## amorphous-phase InGaZnO$_{4}$, Zn atom (bonded to 4 O; 3.73 Å from the defect) at interstitial H (charge -1; as a hydroxyl; nearest metals Zn at 2.4 Å, Ga at 2.6 Å, In at 2.6 Å, In at 2.9 Å and Zn at 3.2 Å)
HSE06 on r2SCAN geometries results
remark: such values missed their lab check; a learned potential made the glass; it may ionize in a larger cell; metals trap two of the electrons, and in HSE06 such forms are almost never as stable as charge +1; includes a lasting rearrangement of the glass
C_Q(⁶⁷Zn): -17.7 MHz